H interstitial near the Si$_{3}$N$_{4}$/GaN(1$\bar{1}$00) interface, 5.8 Å into the GaN from interface 2, bonded to 1 Ga + 1 N at charge +1, bonded to 3 Ga at charge -1 by HISS (remark: one site in one model; a metastable level in HSE06; the H stays a proton, with its electrons on the stack's own atoms; the same calculation in HSE06 missed its lab check) -> thermodynamic charge transition level ε(+1/0) referenced to the GaN valence band maximum 4.00 eV, thermodynamic charge transition level ε(0/-1) referenced to the GaN valence band maximum 2.52 eV
vacancy on the Ga site near the interface of SiO$_{2}$ on both polar surfaces of GaN, 3.9 Å deep in GaN from interface 2, the N-polar (000$\bar{1}$) face of GaN in contact with SiO$_{2}$, 4-fold N coordinated by DFT (r2SCAN) (remark: one site in one model; one charge is only metastable; the defect moves or rebonds away from this site; not converged with the cell's size; an unsure charge correction; the same calculation in HSE06 missed its lab check) -> thermodynamic charge transition level ε(+4/+3) referenced to the GaN valence band maximum -0.36 eV